First-principles data

Q: What does ωB97M-V//ωB97X-D3(BJ) give for gaseous ScCl3(py) (name: trichloro(pyridine)scandium)?
A: The Cl 3p share of the orbital emptied by vertical ionization is 100 % and the root-mean-square radius of the orbital emptied by vertical ionization is 2.5 Å.

Task: estimate the ωB97M-V//ωB97X-D3(BJ) result for gaseous CrOCl4 (name: tetrachlorooxochromium) (remark: spin-contaminated).
Answer: Cl 3p share of the orbital emptied by vertical ionization 99 % and root-mean-square radius of the orbital emptied by vertical ionization 2.1 Å